Computed values

With rev-vdW-DF2//r²SCAN+rVV10, we obtain for bis(ethylcyclopentadienyl)ruthenium adsorbed on a full inhibitor layer of ethanol (bound by EtOH → C2H5O* + ½ H2; 5.4 per nm²), less one molecule per cell, on Co(0001) (clean surface) (1.47 nm² cell) (remark: not checked against measurements; the reference layer relaxed to a lower form) an energy change on adsorption of the intact molecule (negative if bound) of -0.47 eV. Calculations on Si substituting for Ni at the (111) twin boundary in MnP-type NiSi (0.88 solute atoms per nm²) with PBEsol + Landauer transport (remark: the same calculation in r2SCAN missed its lab check on pure metals' clean boundaries; may not be converged) yield a solute contribution to the specific grain boundary resistance of -0.010 fΩ m², a specific resistance of 1.46 fΩ m², a R̄ of 47.5 % and a Landauer conductance per unit cross-sectional area of 0.3261 ×10¹⁵ S/m². Calculations on an In atom (bonded to 5 O; 2.62 Å from the defect) at an O vacancy holding two H (charge 0; as two H on metals; the missing O was bonded to 1 In and 2 Ga; nearest metals Ga at 1.9 Å, Ga at 2.0 Å, In at 2.2 Å, In at 3.5 Å and Ga at 3.7 Å) in indium gallium oxide (amorphous, 1 In per 1 Ga) with r2SCAN (remark: not checked against measurements; a learned potential made the glass; with the core hole its sign may differ) yield an In 1s BE shift (initial state only) vs. mean In BE of the defect-free film of 0.35 eV and an In 1s binding energy shift without final-state effects, relative to the same atom in the absence of the defect of 0.01 eV. Calculations on the gas-phase DEA reaction InH₃ + e⁻ → InH₂⁻ + H with CCSD(T)//ωB97X-D3(BJ) (remark: not checked against measurements) yield a 0 K thermochemical threshold energy of 1.63 eV. Calculations on Sc at the Σ5 (310)[001] symmetric tilt grain boundary in fcc Cu (one solute atom per 0.81 nm²) with r2SCAN (remark: only its sign was checked against measurements) yield a Rice-Wang change in work of separation per solute atom, solute left in its as-cleaved position (negative if embrittling) of 0.80 eV and a W_sep(segregated) − W_sep(clean), as-cleaved solute position of 0.16 J/m². Calculations on gaseous Si(O)H (name: hydridooxosilicon) with binary-encounter-Bethe (BEB) theory on Hartree-Fock orbitals with an ωB97M-V threshold (remark: not checked against measurements) yield an energy of the electron-impact ionisation cross-section maximum of 74 eV. Calculations on the initial uptake of Mo(CO)6 with no inhibitor on bare Mo(110) versus amorphous Si3N4 with 4.3 F and 4.3 NH per nm² (precursor at 10 Pa) with transition-state theory on optB88-vdW//r²SCAN+rVV10 (no better than guessing on published processes) (remark: r2SCAN+rVV10 missed its lab check on sticking probabilities; first steps on ideal surfaces, not a film's selectivity; one patch of a glass that a learned potential made; the slab has a lower form; this approach missed its lab check on selectivity; uptake on Mo(110) may be too high) yield a log10 of the uptake rate on Mo(110) over that on fluorinated Si3N4 (150 °C) of 12.3, a log10 of the uptake rate on Mo(110) over that on fluorinated Si3N4 (250 °C) of 10.6 and a log10 of the uptake rate on Mo(110) over that on fluorinated Si3N4 (350 °C) of 9.5. Calculations on Tiᵢ in monoclinic hafnium dioxide [#14] (charge +1, spin 1/2, about Ci symmetry, nucleus: O with 4 Hf at 2.15 to 2.29 Å, 3.13 Å from the atom with the most spin, mean of 2 alike) with r²SCAN on HSE06 geometries yield an electric quadrupole interaction constant eQV_zz/h of O-17 of 0.59 MHz and a net unpaired spin inside the atomic Voronoi polyhedron of 0.030 electrons.